Task: estimate the SevenNet-l3i5 (machine-learned potential) result for Ti4WRu3 (space group P4/mmm).
Answer: lowest optical phonon frequency at Γ (imaginary shown as negative) 52.14 cm^-1

Q: What does DFT-r2SCAN give for LiIrS<sub>2</sub> (space group P3m1, no. 156)?
A: The CBM effective mass is 0.51 m₀.

Q: What does PET-OMAD-S (machine-learned potential) give for Sn<sub>3</sub>Si<sub>5</sub>GeC<sub>3</sub> (space group Cm, no. 8) (+3% biaxial strain in the (001) plane)?
A: The atomic volume is 18.9 Å³/atom.

Task: estimate the DFT-HSE06 result for Ba<sub>3</sub>P<sub>2</sub>O<sub>2</sub>Se<sub>6</sub> (space group P-3m1, no. 164) (on the lattice of Ba3P2O2S6).
Answer: calculated VBM–CBM gap 1.62 eV

Q: What does DFT-r2SCAN give for Cd<sub>2</sub>AsI (space group I-42d, no. 122)?
A: The lowest optical phonon frequency at Γ (imaginary shown as negative) is 27.16 cm^-1.

Q: What does DFT-r2SCAN give for Nb<sub>3</sub>V<sub>3</sub>C<sub>5</sub>N (space group P4/mmm, no. 123)?
A: The formation energy per atom is -0.65 eV atom⁻¹.

Task: estimate the DFT-PBEsol result for PbSn3Te2Se2 (space group Cmmm).
Answer: polycrystalline shear modulus in the Voigt-Reuss-Hill approximation 28.70 GPa, aggregate Young's modulus Y (VRH) 72.31 GPa, highest Γ-point phonon frequency of the simulation cell 133.8 cm^-1, ν (Hill average) 0.260, speed of sound (longitudinal, polycrystalline) 3.582 km s⁻¹ and v<sub>t</sub> (polycrystal) 2.040 km s⁻¹

Q: What does BEEF-vdW give for La<sub>3</sub>YLu<sub>2</sub>Se<sub>3</sub>S<sub>3</sub> (space group Cm, no. 8)?
A: The formation energy per atom is -1.94 eV atom⁻¹.